Calculated properties

1. In3GaP4O16 (space group C2): GGA-PBEsol mean atomic volume 9.5 Å3/atom
2. tetragonal AgTa (space group P4/mmm): HSE bulk modulus B_0 163 GPa
3. cubic GeMn₃ (space group Pm3̄m), up-up-down spin configuration: DFT-LDA (remark: doubtful: it includes the strain energy of another functional's geometry) relative total energy (ferromagnetic start = 0) 32.94 meV per Mn atom
4. monoclinic PtSe₃TeZr (space group Cm), at 1.5 GPa: r2SCAN+D3(BJ) density of states within about 0.2 eV of the Fermi energy 0.209 states/eV per atom
5. tetragonal FeNi₉Zn₂ (space group P4/mmm), biaxially strained by -3% in the (001) plane, cell otherwise fixed: GAM magnetic moment 0.58 μ_B/atom
6. monoclinic ordered LiGaS₁.₅Te₀.₅ (space group C2): PBEsol+D3(BJ) formation energy from the elements -0.96 eV per atom
7. monoclinic CH₃F (space group P2₁/c): r2SCAN+D3(BJ) (remark: doubtful) harmonic mean of the directional hole effective masses 3.528 m_e
8. tetragonal Ba₂InOSr (space group P4/mmm): MACE-MPA-0 (machine-learned potential) (remark: without LO-TO splitting) highest phonon wavenumber at q = 0 (without LO–TO splitting) 188 cm⁻¹